Calculated properties

Within r2SCAN+rVV10, the ligand transfer F* + SnCl4 → Cl* + SnFCl3, which hands Cl to a top Zn atom (originally bonded to 5 F) on ZnF2 (110) (1.65 nm^2 surface supercell) (remark: the product has a lower form) is found to have a length of the new Cl-Zn bond in the product of 2.35 Å.